formula, space group, theory, "resistivity times mean free path, ρλ (in the basal plane) [10⁻¹⁶ Ω m²]", "resistivity times mean free path, ρλ (along c) [10⁻¹⁶ Ω m²]"
Pt2LiB, P-3m1, DFT (r2SCAN), 13.79, 32.20